compound; space group; case; theory; remark; result
C; Fd-3m; Au on C's site, in its lowest form at each charge; hybrid DFT (HSE06); the spin is unsure; "donor level (+/0) above E_v 1.70 eV; pressure coefficient of the (+1/0) transition level relative to the valence band maximum 3 meV/GPa; pressure coefficient of the depth of the (+1/0) charge transition level below the conduction band edge 2 meV/GPa"
binding of HO₂⁻ to [Cr(HO₂)₂(H₂O)₄]⁺ in water to form [Cr(HO₂)₃(H₂O)₃] and H₂O; -; ligand, in any protonation state: peroxide; LC-ωPBE-D3(BJ)/SMD//B3LYP-D4 with no outer waters; "the same calculation in ωB97M-V/SMD missed its lab check; the method's mean absolute error on like measurements is 8.8 log units"; log10 of the complex formation constant at 25 °C 14.2
amorphous In-Zn oxide (In:Zn = 1:2); -; "O atom (bonded to 1 In and 3 Zn; 2.93 Å from the defect) at an O vacancy (charge +2; the missing O was bonded to 1 In and 3 Zn; nearest metals In at 2.3 Å, Zn at 2.4 Å, Zn at 2.5 Å, Zn at 2.7 Å and Zn at 3.3 Å)"; HSE06 on r²SCAN geometries; "such values missed their lab check; a learned potential made the glass"; C_Q(¹⁷O) -2.21 MHz
insertion channel of the gas-phase SiH₂ + MoOCl₃ reaction leading to MoO(SiH₂Cl)Cl₂; -; -; transition-state theory with Eckart tunneling on PBE0-D3(BJ)//ωB97X-D3(BJ); "the same calculation in ωB97M-V missed its lab check on rates; in ωB97M-V at 300 °C it's limited by collisions, so only an upper bound; overstated, as the saddle lies below the reactants; may be far slower at low pressure"; "base-10 logarithm of the limiting high-pressure rate constant k_∞ in cm³ molecule⁻¹ s⁻¹ at 100 °C -9.4; base-10 logarithm of the limiting high-pressure rate constant k_∞ in cm³ molecule⁻¹ s⁻¹ at 200 °C -9.3; base-10 logarithm of the limiting high-pressure rate constant k_∞ in cm³ molecule⁻¹ s⁻¹ at 300 °C -9.3; base-10 logarithm of the limiting high-pressure rate constant k_∞ in cm³ molecule⁻¹ s⁻¹ at 400 °C -9.2"
O₃_ads on iridium (211); -; -; rev-vdW-DF2; "this method missed its lab check on binding energies; a stray imaginary mode, so a lower structure may lie near; some starts fell apart, so it may be short-lived"; "Gibbs free energy change on adsorption (harmonic) at 200 °C and 10 Pa -2.46 eV; Gibbs free energy change on adsorption (harmonic) at 300 °C and 10 Pa -2.23 eV; Gibbs free energy change on adsorption (harmonic) at 400 °C and 10 Pa -2.01 eV"
adsorbate-free Cu (111) facet; -; "surface Cu atom (bonded to 9 Cu, and to C of the adsorbate; 0.4 Å above the adsorbate-free surface's top heavy atom) beside intact adsorbed 1,3-dimethylimidazol-2-ylidene, at a coverage of 1.14/nm²"; r²SCAN ΔSCF on r²SCAN+rVV10 geometries; its lab check passed, but had no case like this; "binding energy E_b of the copper 2p3/2 level with respect to the Fermi energy after calibration to one experimental line 932.80 eV; Cu 2p3/2 binding energy shift relative to the substrate peak 0.00 eV; Cu 2p3/2 initial-state shift vs. the substrate line 0.24 eV; relaxation contribution to the Cu 2p3/2 chemical shift with respect to the substrate peak -0.24 eV"
gaseous Pt(CO)2(OH2)⁺; -; doublet, cation of: aquadicarbonylplatinum; ωB97X-D3(BJ); a structure keeps a stray imaginary mode; "highest Hirshfeld spin population on one carbonyl ligand 0.13; Hirshfeld spin population on the aqua ligand 0.04"
gas-phase negative ion formation via e⁻ + CH₂FO → HCHO + F⁻; -; parent molecule: fluoromethoxy radical; ωB97M-V//ωB97X-D3(BJ); not checked against measurements; thermochemical threshold at 0 K -1.43 eV